Simulation summary

r2SCAN+rVV10 run on bare Mo(110) surface, surface Mo atom (bonded to 10 Mo, and to N of the adsorbate; 0.1 Å above the adsorbate-free surface's top heavy atom) beside intact adsorbed SiH3(NEt2), adsorbate coverage of 0.89 per nm² (remark: at best metastable, as a reacted form is lower) finished: shortest bond length Mo-Mo = 2.68 Å, longest bond length Mo-Mo = 3.21 Å, bond length Mo-N (to the adsorbate) = 2.33 Å